Q: What does r²SCAN+rVV10 give for PdGaO2 (space group R-3m)?
A: The ρ_0λ along c is 330.7 10⁻¹⁶ Ω m².

Q: What does MS2 give for MoP (space group P-6m2)?
A: The density of electronic states g(E) within roughly 0.2 eV on either side of the Fermi level is 0.387 states/eV per atom and the average band velocity magnitude at E_F is 6.204 10⁵ m/s.

Q: What does AM05 give for NiAlP (space group #216)?
A: The elastic stiffness constant C44 is 79.28 GPa, the Drude plasma energy ħω_p averaged over directions is 3.156 eV, the mean ρ_0 × λ over crystal directions is 28.14 10⁻¹⁶ Ω m², the ν_VRH is 0.345, the longitudinal wave speed c_L in a polycrystal is 6.685 km/s and the transverse wave speed c_T in a polycrystalline solid is 3.250 km/s.

Q: What does DFT (PBEsol) give for TiAgF6 (space group P-1) (remark: without LO-TO splitting)?
A: The highest Γ-point phonon frequency is 618 1/cm.